Formula; Case; Theory; Remark; Result
the reaction HF* → F* + H* on Mo(110) precovered with 11.6 C per nm²; 1.12 nm² cell; harmonic transition-state theory on rev-vdW-DF2; "this method missed its lab check on clean surfaces' barriers; the surface itself rearranges; the layer rearranges into a lower form than its reference; an adsorbed state may be short-lived; the layer has a lower arrangement that the search missed; counts from the reactant's rearranged layer; the search may have missed a lower arrangement of the layer; may include a further rebuilding of the surface"; "log10 k_fwd (s⁻¹) at 200 °C 9.2; log10 k_fwd (s⁻¹) at 300 °C 9.8; log10 k_fwd (s⁻¹) at 400 °C 10.3"
CH3CCH2N(CH3)CH3* → N(CH3)2* + CH3CCH2* on Ni/Si-terminated NiSi(111); -; harmonic transition-state theory on RPBE//rev-vdW-DF2; -; "log10 k_fwd (s⁻¹) at 200 °C 6.0; log10 k_fwd (s⁻¹) at 300 °C 7.5; log10 k_fwd (s⁻¹) at 400 °C 8.6; log10 of the site-normalized backward rate constant in s⁻¹ at unit coverages, 300 °C -6.7"